First-principles data

Na2CeNiF8 (sodium cerium nickel fluoride) [P-1] | r²SCAN+U | net moment: 0.00 μB/atom